Computed values

At the r²SCAN level, AgBS2 (C2/c) shows a non-SOC r2SCAN band gap of 1.70 eV.